Computed values

Formula; Space group; Functional; Remark; Excess enthalpy over a mechanical mixture of Pmmm Ba4Se3Te and Pmmm Sr4Se3Te [meV/atom]
orthorhombic Ba2Sr2Se3Te; No. 47; AM05; doubtful: it includes the strain energy of another functional's geometry; 35.20